| compound | case | method | remark | result |
|---|---|---|---|---|
| α-cristobalite SiO2(101) with 4.9 single silanols per nm² | reaction O-Zr(NMe2)3* → O-ZrH(NMe2)2* + MeN=CH2 (β-hydride elimination; following O-H* + Zr(NMe2)4 → O-Zr(NMe2)3* + HNMe2; the grafted Zr is bonded to one O and one OH of the surface), 1.63 nm² cell | transition-state theory on rev-vdW-DF2//r²SCAN+rVV10 | not checked against measurements; the products lie above the transition state | log₁₀ of the first-order rate constant for barrier crossing at 100 °C, in s⁻¹ -7.8; log₁₀ of the first-order rate constant for barrier crossing at 200 °C, in s⁻¹ -3.6; log₁₀ of the first-order rate constant for barrier crossing at 300 °C, in s⁻¹ -0.8; log₁₀ of the first-order rate constant for barrier crossing at 400 °C, in s⁻¹ 1.1 |
| H-terminated Si(001)-(2×1) | reaction Si2Cl6(g) + H* → SiCl3* + SiHCl3(g) (exchange with a surface group; the two bonds swap partners) at a surface Ge atom next to Si, periodic cell with a 2.36 nm² cross section | transition-state theory on HSE06-D3(BJ)//r²SCAN+rVV10 | not checked against measurements; a lower path may exist | decadic logarithm of the unimolecular rate constant (s⁻¹) for reaction of the adsorbed complex at 800 °C 2.3; decadic logarithm of the unimolecular rate constant (s⁻¹) for reaction of the adsorbed complex at 1000 °C 4.0 |
| H/Si(001)-(2×1) with unrebonded SB-type steps | reaction SiH3(g) + H* → SiH4(g) (abstraction by a radical) at a surface Si atom at a step's edge, 4.73 nm² slab cell | transition-state theory on rev-vdW-DF2//r²SCAN+rVV10 | r2SCAN+rVV10 missed its lab check on barriers; a barrierless path may exist; the surface has already gained unpaired spins | log k (base 10, s⁻¹) referenced to the adsorbed state, T = 400 °C 11.8; log k (base 10, s⁻¹) referenced to the adsorbed state, T = 600 °C 12.2 |